Task: estimate the transition-state theory on r2SCAN+rVV10 result for butyl(dimethylamino)dimethylsilane adsorbed on amorphous SiO2 with 4.1 OH/nm² (simulation cell cross-section 1.45 nm²) (remark: not checked against measurements; one patch of a glass that a learned potential made; the slab has a lower form).
Answer: activation energy of non-dissociative desorption at 250 °C (Arrhenius) 1.15 eV, log10 of the pre-exponential factor for molecular desorption in s⁻¹ at 250 °C 19.7, 150 °C rate constant for desorption as the intact molecule, as log10(k/s⁻¹) 6.0, 250 °C rate constant for desorption as the intact molecule, as log10(k/s⁻¹) 8.6, 350 °C rate constant for desorption as the intact molecule, as log10(k/s⁻¹) 10.4 and 450 °C rate constant for desorption as the intact molecule, as log10(k/s⁻¹) 11.6

Q: What does transition-state theory on optB88-vdW//r2SCAN+rVV10 give for HfCl4 adsorbed on a full inhibitor layer of diethyl sulfide (bound by Et2S → C2H5S* + C2H5*; 2.7 per nm²) on bare W(110) slab (simulation cell cross-section 1.48 nm²) (remark: not checked against measurements; with estimated vibrations)?
A: The activation energy of non-dissociative desorption at 250 °C (Arrhenius) is 0.52 eV, the 150 °C rate constant for desorption as the intact molecule, as log10(k/s⁻¹) is 10.3, the 250 °C rate constant for desorption as the intact molecule, as log10(k/s⁻¹) is 11.5 and the 350 °C rate constant for desorption as the intact molecule, as log10(k/s⁻¹) is 12.3.

Q: What does transition-state theory on rev-vdW-DF2//r2SCAN+rVV10 give for MoO2Cl2 adsorbed on a full inhibitor layer of ethanol (bound by EtOH + OH* → C2H5O* + H2O; 4.1 per nm²), less one molecule per cell, on amorphous TiO2 with 4.1 OH/nm² (simulation cell cross-section 1.46 nm²) (remark: not checked against measurements; one patch of a glass that a learned potential made; with estimated vibrations)?
A: The activation energy of non-dissociative desorption at 400 °C (Arrhenius) is 1.18 eV, the 250 °C rate constant for desorption as the intact molecule, as log10(k/s⁻¹) is 6.5, the 400 °C rate constant for desorption as the intact molecule, as log10(k/s⁻¹) is 9.0 and the 550 °C rate constant for desorption as the intact molecule, as log10(k/s⁻¹) is 10.6.

Task: estimate the transition-state theory on rev-vdW-DF2//r2SCAN+rVV10 result for MoCl5 adsorbed on a full inhibitor layer of pentanenitrile (bound by BuCN → C5H8N* + ½ H2; 2.6 per nm²) on bare Mo(110) slab (simulation cell cross-section 1.54 nm²) (remark: not checked against measurements; with estimated vibrations).
Answer: activation energy of non-dissociative desorption at 400 °C (Arrhenius) 1.58 eV, 250 °C rate constant for desorption as the intact molecule, as log10(k/s⁻¹) 2.8, 400 °C rate constant for desorption as the intact molecule, as log10(k/s⁻¹) 6.2 and 550 °C rate constant for desorption as the intact molecule, as log10(k/s⁻¹) 8.4

Q: What does transition-state theory on ωB97M-V//r2SCAN+rVV10 give for tetrakis(dimethylamido)hafnium adsorbed on a full inhibitor layer of chlorotrimethylsilane (bound by SiMe3Cl + H* → SiC3H9* + HCl; 2.5 per nm²), less one molecule per cell, on amorphous HfO2 with 6.7 OH/nm² (simulation cell cross-section 1.19 nm²) (remark: not checked against measurements; one patch of a glass that a learned potential made; with estimated vibrations)?
A: The activation energy of non-dissociative desorption at 250 °C (Arrhenius) is 1.08 eV, the 150 °C rate constant for desorption as the intact molecule, as log10(k/s⁻¹) is 6.2, the 250 °C rate constant for desorption as the intact molecule, as log10(k/s⁻¹) is 8.7 and the 350 °C rate constant for desorption as the intact molecule, as log10(k/s⁻¹) is 10.3.

Task: estimate the transition-state theory on rev-vdW-DF2//r2SCAN+rVV10 result for bis(ethylcyclopentadienyl)ruthenium adsorbed on a full inhibitor layer of bis(dimethylamino)dimethylsilane (bound by SiMe2(NMe2)2 → SiC4H12N* + C2H6N*; 1.1 per nm²), less one molecule per cell, on clean TiN (100) facet (simulation cell cross-section 1.78 nm²) (remark: not checked against measurements; with estimated vibrations).
Answer: activation energy of non-dissociative desorption at 250 °C (Arrhenius) 0.83 eV, 150 °C rate constant for desorption as the intact molecule, as log10(k/s⁻¹) 8.4, 250 °C rate constant for desorption as the intact molecule, as log10(k/s⁻¹) 10.3 and 350 °C rate constant for desorption as the intact molecule, as log10(k/s⁻¹) 11.5

Q: What does transition-state theory on ωB97M-V//r2SCAN+rVV10 give for butanethiol adsorbed on Si(100)-(2×1), with one NH2 and one H on each dimer, and every NH2 on the same side of the row (1.18 nm² cell) (remark: not checked against measurements)?
A: The activation energy of non-dissociative desorption at 250 °C (Arrhenius) is 0.47 eV, the 150 °C rate constant for desorption as the intact molecule, as log10(k/s⁻¹) is 10.9, the 250 °C rate constant for desorption as the intact molecule, as log10(k/s⁻¹) is 12.0 and the 350 °C rate constant for desorption as the intact molecule, as log10(k/s⁻¹) is 12.7.

Task: estimate the transition-state theory on r2SCAN+rVV10 result for trichloro(propyl)silane adsorbed on bare Ru(0001) (1.01 nm² cell).
Answer: activation energy of non-dissociative desorption at 250 °C (Arrhenius) 1.04 eV, log10 of the pre-exponential factor for molecular desorption in s⁻¹ at 250 °C 17.7, 150 °C rate constant for desorption as the intact molecule, as log10(k/s⁻¹) 5.3, 250 °C rate constant for desorption as the intact molecule, as log10(k/s⁻¹) 7.7, 350 °C rate constant for desorption as the intact molecule, as log10(k/s⁻¹) 9.3 and 450 °C rate constant for desorption as the intact molecule, as log10(k/s⁻¹) 10.4